Computed values

crystal, symmetry, system, functional, remark, energy barrier for interstitial hydrogen migration in three dimensions with the HSE06 hybrid functional [eV]
FeVO4, P-43m, "ion: H, by: interstitial, directions: 3", "a search for hops corrected in HSE06 (with a learned potential, which alone relaxed some or all structures)", -, 0.13
rhombohedral KNbO3, R3m, "ion: H, by: interstitial, directions: 3", "a search for hops corrected in HSE06 (with a learned potential, which alone relaxed some or all structures)", -, 0.63
SrIn2O4, #227, "ion: H, by: interstitial, directions: 3", "a search for hops corrected in HSE06 (with a learned potential, which alone relaxed some or all structures)", here with no correction for the supercell's size, 0.55
LuAsO4, I41/amd, "ion: H, by: interstitial, directions: 3", "HSE06 (on a learned potential's structures, which DFT didn't relax again where its forces were small, with any size correction from that potential's own relaxations, and in HSE06's lattice)", -, 0.60
alpha-MoO3, Pnma, "ion: H, by: interstitial, directions: 3", "a search for hops corrected in HSE06 (with a learned potential, which alone relaxed some or all structures)", -, 0.61
double perovskite Ca2MnWO6, -, "ion: H, by: interstitial, directions: 3", "a search for hops corrected in HSE06 (with a learned potential, which alone relaxed some or all structures)", -, 0.60
double perovskite Ba2YNbO6, -, "ion: H, by: interstitial, directions: 3", "a search for hops corrected in HSE06 (with a learned potential, which alone relaxed some or all structures)", here with no correction for the supercell's size, 0.60